Simulation summary

[r2SCAN+rVV10] hexagonal MoS2(0001)/tetragonal SnO2(101) junction: work of separation = 0.450 J/m², shortest distance across = 2.88 Å, interface dipole = -0.570 eV
[r2SCAN+rVV10 with HSE06 band edges] orthorhombic CuSbS2(001) on a trigonal SrZn2As2(0001) substrate: valence offset (film less substrate) = -1.02 eV, conduction offset (film less substrate) = -0.473 eV
[r2SCAN+rVV10 with HSE06 band edges] trigonal La2O2S(01-11) contacted by fcc Al(111) (remark: this method failed a lab check: a barrier's change between two metals on one substrate): electron barrier = 0.898 eV, hole barrier = 3.19 eV
[HSE06 + spin-orbit coupling] In0.0625Al0.25Ga0.6875As/In0.3125Ga0.6875As0.8125P0.1875, (001) orientation, at the in-plane lattice constant of GaAs: electron barrier from the first layer into the second = -0.313 eV, hole barrier from the first layer into the second = -0.142 eV, calculated first layer's gap = 1.55 eV, calculated second layer's gap = 1.09 eV
[r2SCAN+rVV10 with HSE06 band edges] Nb(100)–ML WSi2N4 interface (remark: the sheet didn't stay whole; this method failed a lab check: a barrier's change between two contacts, against spectra): electron barrier = 0.806 eV, hole barrier = 1.89 eV
[r2SCAN+rVV10] tetragonal NaMgAs(001)/tetragonal AlInP2(100) [zincblende (110)] junction: work of separation = 0.366 J/m², shortest distance across = 2.71 Å, interface dipole = -1.45 eV
[r2SCAN+rVV10] tetragonal BaS3(001)/cubic Rb2TeCl6(100) junction, fit 2: work of separation = 0.250 J/m², shortest distance across = 3.21 Å, interface dipole = 2.16 eV
[r2SCAN+rVV10] tetragonal Nb3Si(100)/fcc Cu(110) junction, fit 3: work of separation = 3.56 J/m², shortest distance across = 2.27 Å, contact potential = -0.649 eV
[r2SCAN+rVV10 with HSE06 band edges] trigonal HfS2(0001) on a cubic SrS(100) substrate: valence offset (film less substrate) = -0.944 eV, conduction offset (film less substrate) = -2.51 eV
[r2SCAN+rVV10 with HSE06 band edges] P21/c Mg3P2O8(011) on P42/nmc ZrO2(100): valence offset (film less substrate) = -0.322 eV, conduction offset (film less substrate) = 1.23 eV
[r2SCAN+rVV10 with HSE06 band edges] P63/mmc LiNbO2(0001) on Ibam SiSe2(100): valence offset (film less substrate) = 2.50 eV, conduction offset (film less substrate) = 2.20 eV
[r2SCAN+rVV10] 1T'-MoTe2(001)/rhombohedral RbNdO2(0001) junction: shortest distance across = 3.78 Å, interface dipole = 2.93 eV
[r2SCAN+rVV10 with HSE06 band edges] P-3m1 MgAl2C2(0001) on Pnma Ca2Ge(100): valence offset (film less substrate) = -0.628 eV, conduction offset (film less substrate) = 1.20 eV
[r2SCAN+rVV10] R-3m LiRhO2(0001) on Fd-3m Si(110): work of separation = 1.14 J/m², shortest distance across = 1.62 Å, interface dipole = -3.24 eV
[r²SCAN] Ca5Ge3/Si(111) Schottky contact: interface energy = 0.388 J/m²
[r2SCAN+rVV10] orthorhombic Cr3C2(001)/orthorhombic Si2N2O(110) junction: shortest distance across = 1.94 Å, interface dipole = 0.196 eV